Simulation summary

According to r2SCAN+U, triclinic MgV5O10 (No. 1) has an elastic stiffness C24 of -19.4 GPa, an elastic stiffness C25 of 7.3 GPa, an elastic stiffness C26 of -8.8 GPa, an elastic stiffness C34 of -1.7 GPa, an elastic stiffness C35 of 1.6 GPa and an elastic stiffness C36 of -12.5 GPa.
At the r2SCAN+U+rVV10 level, monoclinic Rb3VCl6 (No. 15) shows a V–Cl nearest-neighbor distance of 2.37 Å and a Rb–Cl nearest-neighbor distance of 3.16 Å.